{"compound": "interstitial F in non-crystalline In-Zn oxide of metal ratio In:Zn = 2:1", "system": "fluoride site at q = -1, F–In bond lengths 2.13, 2.23 and 2.44 Å, EF at the CBM, referenced to ½F₂", "method": "HSE06 hybrid DFT", "remark": "a learned potential made the glass; not checked against measurements; one site in one model", "energy required to form the defect in charge state -1 [eV]": -2.90}
{"compound": "Ru(0001) with adsorbed CH₂C(C)C(C)CHO", "method": "optB88-vdW//rev-vdW-DF2", "remark": "the same calculation in rev-vdW-DF2 missed its lab check", "ΔEf (vs. CH₄(g), H₂O(g), H₂(g)) [eV]": 6.38}
{"compound": "SiH3SiH2 adsorbed on Rh(111) precovered with 9.9 Si per nm²", "system": "1.01 nm² cell", "method": "RPBE//rev-vdW-DF2", "remark": "the same calculation in rev-vdW-DF2 missed its lab check on clean surfaces", "formation energy relative to SiH₄(g) and H₂(g) [eV]": -0.26}
{"compound": "interstitial fluorine in amorphous indium gallium zinc oxide (In:Ga:Zn = 3:1:2)", "system": "site-averaged, Fermi level at the conduction band minimum (n-type limit), ½F₂ reference", "method": "HSE06 (relaxed in HSE06)", "remark": "a learned potential made the glass; not checked against measurements", "energy required to form the defect in charge state -1 [eV]": -2.99}
{"compound": "Ta(CH₃)₃(NH₃)Cl₂ adsorbed on the N-terminated (101̄1) surface of ε-TaN", "method": "rev-vdW-DF2", "remark": "this method missed its lab check; some starts fell apart, so it may be short-lived", "formation energy (reference states: Ta(s), CH₄(g), HCl(g), NH₃(g), H₂(g)) [eV]": -3.25}
{"compound": "O_i in amorphous InGaZnO₄", "system": "at a site where it rests at charge 0 as a peroxide ion, with O bonded to Ga at 1.96 Å, Zn at 2.07 Å, In at 2.38 Å, and O bonded to Ga at 2.05 Å, Ga at 2.12 Å, In at 2.38 Å, Fermi level at the conduction band minimum, against ½O2", "method": "DD-PBE0", "remark": "a learned potential made the glass; not checked against measurements, and a related check on crystals missed; a single hole may be bound too weakly; one site in one model; includes a lasting rearrangement of the glass", "energy required to form the defect in charge state -1 [eV]": -0.28}
{"compound": "F on O's site in amorphous In-Ga-Zn oxide (In:Ga:Zn = 2:1:2)", "system": "at an O site originally bonded to Ga at 1.80 Å, Zn at 1.96 Å, In at 2.10 Å, Fermi level at the conduction band minimum, against ½F2 and ½O2", "method": "HSE06 hybrid DFT", "remark": "a learned potential made the glass; not checked against measurements; one site in one model; in a larger cell the conduction band may take its electrons", "energy required to form the defect in charge state -1 [eV]": 1.07}
{"compound": "SiCl₂N(CH₃)₂/t-WSi₂(112) (Si-terminated)", "method": "rev-vdW-DF2", "remark": "this method missed its lab check", "ΔE_form against gas-phase CH₄, NH₃, SiH₄, HCl and H₂ [eV]": -2.03}
{"compound": "Ni(CH3N(CH2)CH2CH(CH3)O)(dmap) adsorbed on Ni-terminated δ-Ni2Si(100) (axes b < a < c)", "system": "dmap: 1-dimethylamino-2-propoxide", "method": "optB88-vdW//rev-vdW-DF2", "remark": "the same calculation in rev-vdW-DF2 missed its lab check", "formation energy (reference states: Ni(s), CH₄(g), NH₃(g), H₂O(g), H₂(g)) [eV]": 6.69}
{"compound": "W(110) with adsorbed Al(CH₃)Cl", "method": "optB88-vdW//rev-vdW-DF2", "remark": "the same calculation in rev-vdW-DF2 missed its lab check; a bond is so stretched that an adsorbate may be little more than its pieces; some starts fell apart, so it may be short-lived", "reaction energy to form it from solid aluminum and gaseous CH₄, HCl and H₂ [eV]": -2.51}
{"compound": "SiHF₂ adsorbed on the TiSi₂ (131) facet terminated by silicon and titanium (C54 structure, a axis shortest, c axis longest)", "method": "r2SCAN+rVV10//rev-vdW-DF2", "remark": "the same calculation in rev-vdW-DF2 missed its lab check", "ΔEf (vs. HF(g), SiH₄(g), H₂(g)) [eV]": -4.28}
{"compound": "MoH2Cp adsorbed on Mo/N-terminated β-Mo2N(001)", "method": "optB88-vdW//rev-vdW-DF2", "remark": "the same calculation in rev-vdW-DF2 missed its lab check", "E_f [reference phases: Mo(s), CH₄(g), H₂(g)] [eV]": 3.66}
{"compound": "Co(0001) with adsorbed CCHC(CHC)CHC", "method": "RPBE//rev-vdW-DF2", "remark": "the same calculation in rev-vdW-DF2 missed its lab check", "formation energy relative to CH₄(g) and H₂(g) [eV]": 11.16}
{"compound": "O vacancy in the vicinity of the a-InGaZn₄O₇/a-HfO₂ interface", "system": "6.6 Å from interface 2 in a-InGaZn₄O₇, coordinated by 1 Ga, 1 In and 2 Zn, EF at the a-InGaZn₄O₇ VBM, chemical potential referenced to O₂ molecules", "method": "HSE06 hybrid DFT", "remark": "one site in one model; not checked against measurements", "formation energy of the +1 charge state [eV]": 1.92, "formation energy of the 0 charge state [eV]": 3.90}
{"compound": "C2 adsorbed on Si-terminated CoSi2(111) precovered with 8.1 O per nm²", "system": "1.12 nm² cell", "method": "rev-vdW-DF2", "remark": "this method missed its lab check on clean surfaces; the surface itself rearranges; the layer rearranges into a lower form than its reference; an adsorbed state may be short-lived; the layer has a lower arrangement that the search missed; the search may have missed a lower arrangement of the layer; may include a further rebuilding of the surface", "formation energy relative to CH₄(g) and H₂(g) [eV]": 3.80, "adsorption energy penalty vs. the clean surface (positive = weaker binding) [eV]": -0.31}
{"compound": "Al/Rh-terminated RhAl(110) with adsorbed Al(CH₃)₂ClF", "method": "optB88-vdW//rev-vdW-DF2", "remark": "the same calculation in rev-vdW-DF2 missed its lab check", "formation energy (reference states: Al(s), CH₄(g), HCl(g), HF(g), H₂(g)) [eV]": -3.09}